formula  system  theory  remark  Si-H bond length (charge state 0) [Å]  harmonic Si-H stretch wavenumber (charge state 0) [cm-1]  anharmonic Si-H stretch wavenumber (charge state 0) [cm-1]  harmonic Si-D stretch wavenumber (charge state 0) [cm-1]  anharmonic Si-D stretch wavenumber (charge state 0) [cm-1]
Si dangling bond (backed by three N) with added H near the interface of SiO2 on Si3N4 (model 2)  2.4 angstroms inside the Si₃N₄ (amorphous) from interface 2  r2SCAN  one site in one model; this method missed its lab check  1.475  2251  2184  1620  1585
C on Si's site with added H near the interface of SiO2 on the polar faces of 4H-SiC  0.8 Å into the 4H-SiC from interface 1, the Si face, (0001), of 4H-SiC against SiO2  r2SCAN  one site in one model; the passivant doesn't stay bonded at the defect; this method missed its lab check  1.484  2208  2142  1589  1555
Si DB (back bonds: 2 Si, 1 O) + H near the SiO₂/Si(001) interface  1.3 Å on the silicon side of interface no. 1  r2SCAN  one site in one model; this method missed its lab check  1.487  2183  2114  1571  1535